reduced-density amorphous InGaZnO₄ (ρ = 5.53 g cm⁻³), O atom (bonded to 4 In at 2.11 to 2.21 Å), defect-free, quenched sample 6 by HSE06 on r2SCAN geometries (remark: such values missed their lab check; a learned potential made the glass) => ¹⁷O quadrupolar coupling constant C_Q 1.28 MHz